First-principles data

Within r2SCAN, an In atom (bonded to 6 O; 2.69 Å from the defect) at interstitial H (charge -1; as a hydroxyl; nearest metals Zn at 2.6 Å, Ga at 2.7 Å, In at 2.7 Å, In at 2.7 Å and Zn at 3.1 Å) in a-In–Ga–Zn–O with cation ratio In:Ga:Zn = 2:1:1 (remark: not checked against measurements; a learned potential made the glass; it may ionize in a larger cell; metals trap two of the electrons, and in HSE06 such forms are almost never as stable as charge +1; without the cell's charged background, about 0.2 eV higher per unit of positive charge; with the core hole its sign may differ) is found to have an initial-state In 1s binding energy relative to the average for indium in the defect-free film of -0.09 eV and an initial-state In 1s core-level shift (CLS) from the same atom's binding energy in the pristine structure of 0.15 eV. An In atom (bonded to 5 O; 3.89 Å from the defect) at an O vacancy (charge 0; the missing O was bonded to 3 In and 1 Zn; nearest metals In at 2.1 Å, Zn at 2.1 Å, In at 2.1 Å, In at 2.4 Å and In at 3.8 Å) in non-crystalline In-Zn oxide of metal composition In:Zn = 5:1 was studied in r2SCAN (remark: not checked against measurements; a learned potential made the glass; it may ionize in a larger cell; with the core hole its sign may differ), where its initial-state In 1s binding energy relative to the average for indium in the defect-free film equals 0.06 eV and its initial-state In 1s core-level shift (CLS) from the same atom's binding energy in the pristine structure equals 0.04 eV.